DFT results

At the r2SCAN meta-GGA level, a (0001)-oriented surface of hafnium digermanide (HfGe2) in #180 (11.6 Å thick film) shows a surface formation energy of 1.68 J/m^2.

According to r2SCAN+SOC, BaAuSn in #194 has a DOS near EF (about ±0.4 eV) of 0.782 states/eV per atom.

At the r2SCAN+rVV10 level, a chromium-on-vanadium substitution in Nb2V2C3 in #12 (25% Cr doping) shows a DOS near EF (about ±0.4 eV) of 0.469 states/eV per atom.

According to HSE06 hybrid DFT, a neutral Cu-on-Mg antisite in Mg3Y3Au2Cu in P31m (27-atom cell) has a DOS near EF (about ±0.4 eV) of 0.647 states/eV per atom.

According to DFT (PBEsol), double perovskite Ba2YOsO6 (remark: not the ground state) has a formation energy from the elements of -2.57 eV per atom.

According to r2SCAN+SOC, a neutral missing gallium atom in Pt2AgGa in #123 (simulation box of 32 atoms) has a DOS near EF (about ±0.4 eV) of 0.282 states/eV per atom.

At the SG4 level, BeOsSi in #107 shows a static dielectric constant κ of 32.7.

At the r2SCAN+D3(BJ)-ATM level, a neutral copper-on-silver antisite defect in YAgCuIn in #216 (32-atom simulation cell, with respect to the elemental phases) shows a formation energy E_f of 0.03 eV.